With ωB97X-D3(BJ), we obtain for the transition state of the gas-phase abstraction Pt(MeCp)(CH3)3 + OH → Pt(cyclo[C(CH2)CHCHCHCH])(CH3)3 + H2O (on the S = 1/2 spin surface) a C-H distance (breaking bond) of 1.20 Å, a C-H Mayer bond order (breaking bond) of 0.73, a O-H distance (forming bond) of 1.37 Å and a O-H Mayer bond order (forming bond) of 0.33.
With r²SCAN, we obtain for Ge-doped polar orthorhombic Hf₀.₅Zr₀.₅O₂ (Pca2₁) with Ge on 6.25% of cation sites (biaxially strained (0%) (001) film, one Hf₁₅Zr₁₅Ge₂O₆₄ special quasi-random supercell, monodomain state, direction 1 the long axis and direction 3 the polar axis, with P measured from fluorite) (remark: not checked against measurements) a piezoelectric constant e33 of -1.76 C/m², a piezoelectric constant e31 of -2.85 C/m², a piezoelectric constant e32 of -1.86 C/m², a piezoelectric constant e15 of -0.54 C/m² and a piezoelectric constant e24 of 0.77 C/m².
Calculations on an adatom of W on free-standing monolayer 2H-MoSe2 with rev-vdW-DF2 (remark: the same atoms are lower as another defect; not checked against measurements) yield a formation energy when neutral (from bcc W) of 5.62 eV.
Calculations on RhO₂* dissociation to RhO* + O* at the (211) surface of rhodium with r2SCAN+rVV10//rev-vdW-DF2 (remark: the same calculation in rev-vdW-DF2 missed its lab check; the slab's lower magnetic state isn't used) yield an activation barrier from the adsorbed reactant of 0.30 eV.
Calculations on an unsupported 6-cation-layer Hf₀.₅Zr₀.₅O₂ (1̄11) slab cleaved from the monoclinic P21/c phase (Hf and Zr in alternate planes, bare, doped with 1 Si for Hf per 44 Å² cell, dopants in the outermost cation layer) with r2SCAN on r2SCAN+rVV10 geometries (remark: the same calculation in r2SCAN+rVV10 missed its lab check) yield a segregation energy from the film's middle (negative if favorable) of -1.113 eV per Si.
With PBE0-D4//rev-vdW-DF2, we obtain for the sublimation 1/2 Cd2(S2CNEt2)4(s) → CdC10H20N2S4(g) (molecular solid, P21/c, 2 f.u. per primitive cell) (remark: the same calculation in rev-vdW-DF2 missed its lab check on differences between like compounds) a static sublimation energy (no vibrations) of 158.4 kJ/mol and a sublimation enthalpy at 298 K of 154.8 kJ/mol.
With LC-ωPBE-D3(BJ)/SMD//B3LYP-D4, we obtain for the aqueous cleavage of the Si-O bond of Si(CH2SiH3)(OH)2-OSiH3 (a cluster model of a low-k film or a silane's monolayer) by H3PO4 (3 further explicit waters, etchant at 1 mol/L, associative path) (remark: this method missed its lab check) a Gibbs energy of the product complex relative to the separated reactants (25 °C) of 20.0 kJ/mol.
Calculations on [TiF₅(OH)]²⁻(aq) + HF(aq) ⇌ [TiF₆]²⁻(aq) + H₂O with PBE0-D3(BJ)/SMD//B3LYP-D4 with 12 explicit outer waters (remark: not checked against measurements, and ωB97M-V/SMD's mean absolute error on binding constants is 1.8 log units) yield a log10 of the equilibrium constant at 25 °C of 5.6.
Calculations on N_O in a-InGaZnO₄ (cooling rate 3 K/ps) (site bonds in the undoped host: Ga–O 1.87 Å, Zn–O 2.06 Å, In–O 2.12 Å, EF = E_VBM + Eg, atomic references ½N₂ and ½O₂) with r²SCAN (remark: a learned potential made the glass; not checked against measurements, and a related check on crystals missed; one site in one model) yield a formation energy (charge +1) of 5.29 eV and a formation energy (charge -1) of 3.55 eV.
With transition-state theory on ωB97M-V, we obtain for the gas-phase reaction RuCpEt(CO)2 + NH3 → RuEt(NH2)(CO)2 + CpH (remark: not checked against measurements; the saddle lies below the separated products; the barrier from the reactants' complex may be much higher) a log10 of the rate per molecule in s⁻¹ under 100 Pa of the co-reactant (200 °C) of -17.5, a log10 of the rate per molecule in s⁻¹ under 100 Pa of the co-reactant (300 °C) of -14.0 and a log10 of the rate per molecule in s⁻¹ under 100 Pa of the co-reactant (400 °C) of -11.6.
Calculations on an isolated system of one neutral rubidium atom and one neutral tin atom (lowest-energy state found, μ > 0 for Sn(δ+) polarity) with scalar-relativistic r2SCAN yield a dipole moment (2.2 Å apart) of -7.31 D, a dipole moment (2.4 Å apart) of -5.65 D, a dipole moment (2.6 Å apart) of -7.07 D and a dipole moment (2.8 Å apart) of -8.08 D.
With r²SCAN, we obtain for Ge-doped polar orthorhombic (Pca2_1) Hf₀.₅Zr₀.₅O₂ with Ge on 6.25% of the cation sites and uncompensated vacancies on 1.56% of the O sites (zero external stress, one Hf₁₅Zr₁₅Ge₂O₆₃ SQS supercell, one domain, index 1 for the long axis and 3 for the polar axis, pointing along P relative to fluorite) (remark: not checked against measurements) an elastic constant C11 of 325 GPa, an elastic constant C22 of 370 GPa, an elastic constant C33 of 363 GPa, an elastic constant C23 of 121 GPa, an elastic constant C13 of 93 GPa and an elastic constant C12 of 122 GPa.
With r2SCAN ΔSCF, we obtain for a substitutional sulfur dopant paired with a substitutional zinc dopant (S(Si)–Zn(Si)) in Si-I (charge 0, atom: S with 3 Si at 2.34 Å and 1 Zn at 2.61 Å, part of the defect) (remark: such values missed their lab check, which had only other elements; one k-point can split like atoms by about 0.3 eV) an initial-state part of the S 2p shift (relative to S on Si's site at charge 0) of 0.23 eV.
With B3LYP-D4/C-PCM, we obtain for the aqueous cleavage of the Si-N bond of Si(NH2)3-NHSi(CH3)3 (a cluster model of SiCN) by HF2⁻ (3 further explicit waters, etchant at 1 mol/L, associative path) (remark: this method missed its lab check; probably overstates the barrier, as another protonated group would leave first; ωB97M-V's Si-N barriers are far below those from measured etch rates) a Gibbs energy rise at 25 °C (between the two points that set ωB97M-V's barrier) of 39.3 kJ/mol.
With HSE06 (partly with r2SCAN force constants) + T-matrix and Boltzmann transport, we obtain for iron at the carbon position (Fe(C)) in 3C-SiC (uncharged, Fe shifted off its lattice site, akin to an interstitial next to a vacancy, 1E20 defects per cm³) (remark: the same calculation in r2SCAN missed its lab check; may not be converged in the phonon mesh; from a small supercell, whose images affect the defect strongly) a reduction of the lattice thermal conductivity at 300 K of 66 % and an added thermal resistivity at 300 K of 3.5 m K/kW.
Calculations on SiH3SiH2 adsorbed on Si-terminated CoSi2(111) precovered with 5.4 SiCl per nm² (1.12 nm² cell) with optB88-vdW//rev-vdW-DF2 (remark: the same calculation in rev-vdW-DF2 missed its lab check on clean surfaces) yield a formation energy (against SiH4(g) and H2(g)) of -0.80 eV.
With a collision-limit estimate on ωB97M-V//PBE0-D3(BJ), we obtain for the gas-phase reaction LuBr3 → LuBr2 + Br (remark: not checked against measurements) a log10 of an upper bound on the high-pressure rate constant in s⁻¹ (200 °C) of -31.2, a log10 of an upper bound on the high-pressure rate constant in s⁻¹ (300 °C) of -22.7 and a log10 of an upper bound on the high-pressure rate constant in s⁻¹ (400 °C) of -16.8.
With ωB97X-D3(BJ), we obtain for the gas-phase reaction MoO2Br2 + SiCl(OSiH3)3 → MoO2BrCl + SiBr(OSiH3)3 (second reactant: a molecular model of a chloride; surface modeled: silica) a reaction entropy at 298 K and 1 bar of -3.4 J/(mol K) and a zero-point contribution to the reaction enthalpy of 0.1 kJ/mol.
Calculations on an isolated pair of neutral Mn and I atoms (lowest electronic state found, relative to the separate atoms) with scalar-relativistic MP2 (remark: not checked against measurements) yield an interaction energy (0.5 Å apart) of 2071.6 eV, an interaction energy (0.6 Å apart) of 1117.5 eV, an interaction energy (0.7 Å apart) of 655.4 eV, an interaction energy (0.8 Å apart) of 409.6 eV, an interaction energy (0.9 Å apart) of 265.2 eV and an interaction energy (1 Å apart) of 173.0 eV.
With ωB97M(2)//PBE0-D3(BJ), we obtain for the gas-phase reaction WBr → W + Br (remark: a ground state's spin is unsure) a bond dissociation enthalpy at 298 K of 357.6 kJ/mol.
With B2GP-PLYP-D3(BJ)//ωB97X-D3(BJ), we obtain for the reaction Hf(NCO)(g) + e⁻ → Hf(g) + NCO⁺(g) + 2e⁻ (remark: not checked against measurements; an atom's spin-orbit lowering may be too small) a thermochemical threshold energy at 0 K of 17.13 eV.
Calculations on the reaction OH* + aniline → NHPh* + H2O on β-Si₃N₄(0001) surface with OH and NH densities of 6.0 and 6.0 nm⁻², respectively (1.50 nm² periodic slab, gas held at 10 Pa) with transition-state theory on optB88-vdW//r2SCAN+rVV10 (remark: not checked against measurements; the slab has a lower form) yield a Arrhenius activation energy of desorption of the gaseous product (250 °C) of 0.41 eV and a log10 of the rate constant of desorption of the gaseous product in s⁻¹ (250 °C) of 11.3.
Calculations on anion-substituted WZ GaN ([As] = 2.08% of anions) (relaxed lattice, Ga₄₈N₄₇As simulation cell) with r2SCAN+rVV10 yield a mean Bader charge of Ga of 1.65 e, a mean Bader charge of N of -1.66 e and a mean Bader charge of As of -1.02 e.
With vdW-DF2, we obtain for pyrrole adsorbed on bare NiAl(110) (coverage 1.08 per nm², intact) (remark: the same calculation in r2SCAN+rVV10 missed its lab check) an adsorption energy (negative if bound) of -0.42 eV.
With RPBE//r2SCAN+rVV10, we obtain for the previously adsorbate-free (110) face of rutile-structure SnO₂ in which 2 chlorine atoms take the place of each of 4.7 oxygen atoms per nm² (surface area of 1.29 nm² per cell) (remark: sensitive to the slab's thickness) a shift of the vacuum level from the unmodified surface (against the potential deep in the slab) of 0.11 eV.
With r2SCAN+rVV10, we obtain for one H2O molecule in SiOCN (amorphous, 11 at% H, model formula Si₄₀O₄₀N₁₈C₁₀H₁₄) (guest stationary in the most stable position of one cell, its centre 2.21 Å from the nearest atom of the empty glass, nearest guest–host pair H–O at 1.85 Å) (remark: the glass is a bond-switching model; for the intact gas, which may also react with the glass) a Bader charge of the molecule of -0.02 e, a longest bond length in the molecule of 0.977 Å, a largest displacement of an atom of the glass of 0.18 Å and a strain energy of the glass of 0.07 eV.
Calculations on gaseous TaCl4(OtBu)⁺ (doublet, cation of: (tert-butoxo)tetrachlorotantalum) with ωB97X-D3(BJ) yield a shortest Ta-Cl distance (center to ligand) of 2.246 Å, a longest Ta-Cl distance (center to ligand) of 2.428 Å, a Ta-O distance of 1.763 Å, a smallest Cl-Ta-Cl angle of 63 degrees, a largest Cl-Ta-Cl angle of 144 degrees and a smallest Cl-Ta-O angle of 105 degrees.
With BEEF-vdW on rescaled rev-vdW-DF2 geometries, we obtain for a single gallium solute atom on a substitutional site 2.3 Å below the (111) surface of palladium (remark: the same calculation in rev-vdW-DF2 missed its lab check on pure metals) a substitution energy (Ga taken from gaseous GaH3 minus 3/2 H2, Pd returned to solid Pd) of -3.50 eV and a segregation energy (from the like site 4.5 Å deep, negative if this site is favored) of -0.08 eV.
With LAK on r2SCAN geometries, we obtain for an H atom (of a hydroxyl; nearest O at 1.006 and 1.67 Å; its O has Zn at 1.97 Å (which has 4 O), Zn at 2.07 Å (4 O), Zn at 2.15 Å (4 O)) at interstitial H (charge +1; as a hydroxyl; nearest metals Zn at 2.4 Å, Zn at 2.5 Å, Zn at 2.6 Å, In at 2.7 Å and Zn at 2.8 Å) in amorphous InZnO_x (In/Zn = 1/3) (remark: such values missed their lab check, which had only other elements; a learned potential made the glass; includes a lasting rearrangement of the glass) a quadrupole coupling C_Q of ²H of 0.178 MHz and a field-gradient asymmetry η of 0.07.
With r2SCAN with half a core hole, we obtain for an O atom (neighbours Zn at 2.06 Å (which has 4 O), In at 2.14 Å (6 O), In at 2.15 Å (6 O), In at 2.20 Å (5 O)) in a-InGaZnO (In:Ga:Zn = 4:2:3) (defect-free, melt-quenched sample 1, broadened by 1 eV, energy scale aligned to the experimental peak of ZnO) (remark: such values missed their lab check; a learned potential made the glass) an onset of the O K-edge absorption (where the cross-section reaches 0.25 Mb) of 531.44 eV, a centroid of the O K-edge absorption (over 528 to 548 eV) of 538.61 eV, a peak energy of the O K-edge absorption (1st of 5 peaks) of 533.4 eV, a peak energy of the O K-edge absorption (2nd of 5 peaks) of 536.0 eV, a peak energy of the O K-edge absorption (3rd of 5 peaks) of 538.2 eV and a peak energy of the O K-edge absorption (4th of 5 peaks) of 540.8 eV.
Calculations on the reaction Zn(C2H5)(acac)* → Zn(acac)* + C2H5* on Ni(111) (acac: acetylacetonate) with rev-vdW-DF2 (remark: this method missed its lab check; no saddle, as the path falls straight to the products) yield an energy of the proposed path's top above the adsorbed reactant of 0.38 eV and an energy of the proposed path's top relative to the gas-phase reactant of -1.58 eV.
With B2GP-PLYP-D3(BJ)//ωB97X-D3(BJ), we obtain for Ru(CO)₂⁻ formation from gaseous Ru(CO)₂(PH₃) by electron-induced dipolar dissociation with loss of PH₃⁺ (remark: not checked against measurements) a thermochemical threshold energy at 0 K of 9.88 eV.